DFT results

monoclinic LiVO2 (space group C2/m), H_i defect by r2SCAN+U => binding energy of one added H atom -1.13 eV, volume that one added H atom takes up 3.3 Å³, change of the cell's net moment with one H atom added 1 μB
cubic TaCu7P4 (space group P-43m) by r2SCAN meta-GGA => shear modulus 53 GPa, Young's modulus 140 GPa
benitoite-type BaSi4O9 (10-11) by r2SCAN meta-GGA (remark: perhaps lowered by a distortion) => surface energy 1.5 J/m2
triclinic GdYBi16As6Te18 (space group P1) by HSE06 hybrid DFT => calculated band gap 0.5 eV
tetragonal LiY2AgTe4 (space group P-4) by r2SCAN+rVV10 => volume 30 Å³/atom
rhombohedral Cs9Pd5C5 (10-11) (space group R-3) by r2SCAN meta-GGA => surface energy 0.3 J/m2
LiIr2Pt2 (space group P-3m1) by DFT-LDA => shear modulus 107 GPa, Young's modulus 278 GPa
L12 YPt3 (110) (space group Pm-3m) by r2SCAN meta-GGA => surface energy 1.9 J/m2